Calculated properties

the reaction Al(CH3)2Cl* + ZrI4* → Al(CH3)2ClI* + ZrI3* on Al-terminated D023-ZrAl3(110) | r2SCAN+rVV10//rev-vdW-DF2 (remark: this method puts whole depositions too far uphill) | ΔE_rxn (species adsorbed separately): 0.77 eV
a-CaMgSi2O6, reaction Ca-O + NH3 → Ca-NH2 + H-O of one molecule with one Ca-O bond, lowest located in a site search for this bond type | PBE0-D3(BJ) on r2SCAN+rVV10 geometries (remark: the same calculation in r2SCAN+rVV10 missed its lab check on reaction energies; a learned potential made the glass; the search is unsure in glasses with a metal; the attacked bond doesn't fully break) | product-state energy with the free molecule plus empty glass as the zero of energy (negative = more stable): 0.37 eV
Al(CH3)3(ads) → Al(CH3)2(ads) + CH3(ads) on Al3Ti(110) (Al termination, Al precoverage 17.1 nm⁻²), simulation cell of 1.4 nm² in the surface plane | r2SCAN+rVV10//rev-vdW-DF2 (remark: this method puts whole depositions too far uphill) | ΔE_rxn (species adsorbed separately): -0.21 eV
HCOOH* dissociation to CHOH* and O* on the Ir(111) surface with 1.9 preadsorbed EtCp ligands per nm², simulation cell of 1.61 nm² in the surface plane | r2SCAN+rVV10//rev-vdW-DF2 (remark: not checked against measurements) | ΔE_rxn (species adsorbed separately): 0.03 eV
bond-breaking step that turns adsorbed CH3C(O)CHC(CH2)O into adsorbed CH2C(O)CHC(CH2)O plus hydrogen adatom on Al/Ru-terminated RuAl(110) | optB88-vdW//rev-vdW-DF2 (remark: not checked against measurements) | ΔE_rxn (species adsorbed separately): -0.07 eV
elementary step cyclo[C(CF3)CHC(CF3)OSiHO]* → cyclo[C(CF3)CHC(CF3)OSiO]* + H* on the Cu(111) surface | optB88-vdW//rev-vdW-DF2 (remark: not checked against measurements) | ΔE_rxn (species adsorbed separately): 0.38 eV
CH3Br* dissociation to CH3* + Br* at the (110) surface of tungsten | r2SCAN+rVV10//rev-vdW-DF2 (remark: not checked against measurements) | ΔE_rxn (species adsorbed separately): -2.68 eV
OH-functionalized amorphous SiO2 (4.1 groups/nm²), reaction O-H* + O-Sn(iPr)(NMe2)2* → (O)2Sn(iPr)(NMe2)* + HNMe2 (later ligand exchange; following O-H* + Sn(iPr)(NMe2)3 → O-Sn(iPr)(NMe2)2* + HNMe2; the grafted Sn is bonded to one O of the surface), periodic cell with a 1.45 nm² cross section | rev-vdW-DF2//r2SCAN+rVV10 (remark: not checked against measurements; may be largely strain; one patch of a glass that a learned potential made) | reaction energy to the separated products: 0.58 eV | reaction energy to the bound products, pre-desorption: -0.16 eV | desorption energy of the gaseous byproduct: 0.74 eV
reaction Al(N(CH3)2)(acac)* → Al(acac)* + N(CH3)2* on Al/Cu-terminated θ-CuAl2(101), acac: acetylacetonate | r2SCAN+rVV10//rev-vdW-DF2 (remark: this method puts whole depositions too far uphill) | ΔE_rxn (species adsorbed separately): 0.45 eV
AlH(CH3)Cl* → Al(CH3)Cl* + H* on the Al-terminated Ni2Al3(10-11) surface | optB88-vdW//rev-vdW-DF2 (remark: this method puts whole depositions too far uphill) | ΔE_rxn (species adsorbed separately): 0.26 eV
otherwise uncovered (110) surface of GaAs, reaction Cl* + H* → HCl(g) (recombinative desorption) at two top atoms that face each other across a trough (Ga-Cl and As-H), 1.35 nm² slab cell | rev-vdW-DF2//r2SCAN+rVV10 (remark: not checked against measurements) | reaction energy to the separated products: 0.93 eV
decomposition of CH3N* to CH3* and N* on the Sc/Si-terminated (010) surface of ScSi indexed with c < a < b | optB88-vdW//rev-vdW-DF2 (remark: not checked against measurements) | ΔE_rxn (species adsorbed separately): -0.53 eV
H-saturated Si(100)-(2×1) dimer surface, one H per dimer atom, reaction Si-H* + Mn(EtCp)2 → Si-Mn(EtCp)* + EtCpH (ligand exchange on a hydrogen-ended surface), 1.18 nm² slab cell | HSE06-D3(BJ)//r2SCAN+rVV10 (remark: not checked against measurements; the gas's spin state is unsure; the path was followed in a higher electronic state) | energy change from separated reactants to products still adsorbed on the surface: -0.53 eV
elementary step SiI2OC(CH3)(CHC(CH3)(O))* → SiIOC(CH3)(CHC(CH3)(O))* + I* over the Co/Si-terminated CoSi2(110) slab | rev-vdW-DF2 (remark: not checked against measurements) | ΔE_rxn (species adsorbed separately): -0.29 eV
dissociation of adsorbed Rh(PF3) into Rh* and PF3* on Rh(100) | rev-vdW-DF2 (remark: this method puts whole depositions too far uphill; a ligand is bound by another atom than usual) | ΔE_rxn (species adsorbed separately): -0.12 eV
the reaction MoOCl* → MoO* + Cl* on Mo/Si-terminated tetragonal MoSi2(110) | RPBE//rev-vdW-DF2 (remark: this method puts whole depositions too far uphill) | ΔE_rxn (species adsorbed separately): 1.22 eV
Ge(001)-(2×1), bare except at the reaction site, reaction SbH2* → SbH* + H* (decomposition of an adsorbed fragment; the group's H moves to a surface Ge atom that is two bonds from its site, and its Sb atom bonds to a surface Ge atom that is two bonds from its site) at the two atoms of one dimer (Ge-SbH2 and Ge-H), 2.56 nm² slab cell | HSE06-D3(BJ)//r2SCAN+rVV10 (remark: not checked against measurements) | net energy change on reaction, ΔE: -0.21 eV | reaction energy to the product, at the best site found: -0.66 eV
SiHF* → SiF* + H* on the Si-terminated Mo5Si3(110) surface | RPBE//rev-vdW-DF2 (remark: not checked against measurements) | ΔE_rxn (species adsorbed separately): -0.17 eV
reaction Ni(tmeda)Cl2* → Ni(tmeda)Cl* + Cl* on Ni/Si-terminated NiSi(010) (axes b < a < c), tmeda: tetramethylethylenediamine | RPBE//rev-vdW-DF2 (remark: this method puts whole depositions too far uphill; may be bound too weakly, as this method favours another spin; may include a sideways shift of the top layer, which this method favours) | ΔE_rxn (species adsorbed separately): -0.67 eV
reaction cyclo[CH2CH2CH2CH2CH2CH2CH2CH]* → cyclo[CH2CH2CH2CH2CH2CH2CHCH]* + H* on Al/Cu-terminated η2-CuAl(001) (axes b < c < a) | RPBE//rev-vdW-DF2 (remark: not checked against measurements) | ΔE_rxn (species adsorbed separately): 0.23 eV
reaction Ti(CH3)(Cp)* → Ti(CH3)* + (Cp)* on Si/Ti-terminated Ti5Si3(0001) | optB88-vdW//rev-vdW-DF2 (remark: this method puts whole depositions too far uphill; the program warned about an electronic state) | ΔE_rxn (species adsorbed separately): 0.28 eV
bare RuO2(110), reaction Ti(NMe2)4 → Ti(NMe2)3* + NMe2* (dissociative adsorption), 1.18 nm² cell | RPBE//r2SCAN+rVV10 (remark: not checked against measurements; its electronic state is in doubt; other bonds change too; r2SCAN+rVV10's magnetism here may be an artefact) | reaction energy with the separated reactants as the zero of energy, to the product: 0.87 eV
Ru(0001) with 1.0×10¹⁴ I/cm² on its terrace, etch step *Ru + *I → RuI(g) (the Ru is an adatom, and takes I from the terrace), lateral cell area of 1.01 nm² | r2SCAN+rVV10 (remark: not checked against measurements; the open-shell product is less sure) | reaction energy to the separated products: 6.03 eV | desorption energy of the product molecule: 5.59 eV
HCOOH* + F* → HCOO* + HF* on Mo(321) (10.8 F/nm² precoverage), simulation cell of 1.11 nm² in the surface plane | r2SCAN+rVV10//rev-vdW-DF2 (remark: not checked against measurements) | ΔE_rxn (species adsorbed separately): 0.22 eV
Ni(111) with 1.2×10¹⁴ Br/cm² on its terrace, etch step *Ni + *Br → NiBr(g) (the Ni is an adatom, and takes Br from the terrace), lateral cell area of 0.83 nm² | RPBE//r2SCAN+rVV10 (remark: not checked against measurements) | energy of reaction to the adsorbed products, desorption energy not included: -0.16 eV
surface reaction Mo(NH2)(HI)I3(ads) → Mo(NH2)I3(ads) + HI(ads) on Mo/N-terminated β-Mo2N(001) | RPBE//rev-vdW-DF2 (remark: this method puts whole depositions too far uphill; the program warned about an electronic state; close to its periodic image, so may depend on the cell's size) | ΔE_rxn (species adsorbed separately): -0.14 eV
otherwise clean AlSb(110), reaction C2H5* → H* + C2H4(g) (β-hydride elimination; the group's β H atom goes to a surface Sb atom that is bonded to its site) at two bonded surface atoms (Al-C2H5 and bare Sb), 1.61 nm² cell | RPBE//r2SCAN+rVV10 (remark: not checked against measurements) | reaction energy to the separated products: 1.59 eV | E_rxn, adsorbed final state, no desorption: 1.42 eV | desorption energy E_des (gaseous product): 0.17 eV
amorphous InGaZnO4, reaction In-O + HBr → In-Br + H-O of one molecule with one In-O bond, at one 2.19 Å bond picked for a low transition state, with the attacked In bonded to 6 O, and the leaving O to 1 Zn and 3 In at angles of 93°, 98° and 128° to the bond | r2SCAN+rVV10 (remark: this method missed its lab check on reaction energies; a learned potential made the glass; other bonds change too; the search is unsure in glasses with a metal; the molecule falls apart with no barrier; the attacked bond doesn't fully break) | product-state energy with the free molecule plus empty glass as the zero of energy (negative = more stable): 0.05 eV
chlorine-passivated Si0.5Ge0.5(100)-2×1 surface with a single Cl bonded to every dimer atom, etch step (*Si)GeCl3 + *Si-Cl → *Si-*Si + GeCl4(g), where the two that stay were already bonded before the step (GeCl4 leaving, with a neighbour's Cl; once the site has reacted with 2 HCl), Ge center with bond distances of 2.15, 2.16 and 2.16 Å to Cl and 2.45 Å to Si before reaction, 2.45 Å bond cleaved, 1.22 nm² simulation cell | rev-vdW-DF2//r2SCAN+rVV10 (remark: not checked against measurements; includes the strain of a crowded layer; may include the relief of strain in an etched pit; one random arrangement of the alloy) | E(adsorbed products) − E(reactants), before desorption: 1.16 eV
Si40O40N18C10H14 model of amorphous SiOCN with 11 at.% hydrogen, reaction Si-O + CH3OH → Si-OCH3 + H-O of one molecule with one Si-O bond, at one 1.68 Å bond picked for a low product, with the attacked Si bonded to 2 O, 1 N and 1 C, and the leaving O to 2 Si at an angle of 153° to the bond | r2SCAN+rVV10 (remark: this method missed its lab check on reaction energies; the glass is a bond-switching model) | product-state energy with the free molecule plus empty glass as the zero of energy (negative = more stable): -0.93 eV
PtF3* dissociation to PtF2* + F* at the (111) surface of platinum | RPBE//rev-vdW-DF2 (remark: this method puts whole depositions too far uphill) | ΔE_rxn (species adsorbed separately): 0.42 eV
reaction TiCp2* + H* → Ti(Cp)* + CpH* on Si-terminated C49-TiSi2(021) (axes a < c < b) | optB88-vdW//rev-vdW-DF2 (remark: this method puts whole depositions too far uphill; the surface itself rearranges) | ΔE_rxn (species adsorbed separately): -0.60 eV